{"compound": "CsScCdF6", "space_group": "P312", "method": "LDA", "electron effective mass [m0]": 0.64}
{"compound": "monoclinic VHfAgO5", "space_group": "C2/c", "method": "LDA", "remark": "doubtful", "electron effective mass [m0]": 1.10}